Calculated properties

PbSnS2 (space group Amm2), -0.5% biaxial strain in the (001) plane
functional: r2SCAN+rVV10
longest distance from S to its first shell of neighbours: 2.907 Å
strain normal to the (001) plane: 0.251 %

orthorhombic Fe3Co2PdNi6 (space group Pmm2, #25)
functional: HSE06
computed band gap: 0.00 eV

SnGeSi4N8 (space group Pm), +1% uniaxial strain along [100], other dimensions held
functional: GFN1-xTB (tight binding)
computed band gap: 1.75 eV

tetragonal Zn2InAs2 (space group I4/mmm, #139)
functional: LDA
remark: without LO-TO splitting
highest zone-center phonon: 201 cm⁻¹